When amorphous Hf70Ba30 oxide is calculated with r²SCAN+rVV10 (remark: a learned potential made the glass), the density is 7.843 g/cm³, the Young's modulus is 91.2 GPa, the mean coordination of the cations is 6.50, the mean bond length is 2.337 Å and the formation energy is -3.62 eV/atom.
When a-Co61Nb20Ta19 is calculated with r²SCAN (remark: a learned potential made the glass), the density is 10.95 g/cm³, the mean coordination is 12.4, the mean bond length is 2.685 Å and the formation energy is 0.0403 eV/atom.